Within LDA on rescaled PBEsol geometries, the B step (close-packed, with a triangular microfacet) on the (111) surface of Co (Fm-3m) (unreconstructed, one layer high, from the vicinal (775) surface with terraces 13.4 Å wide) (remark: the same calculation in r2SCAN+rVV10 missed its lab check) is found to have a step formation energy per period of 497 meV and a step formation energy per length of 205.2 meV/Å.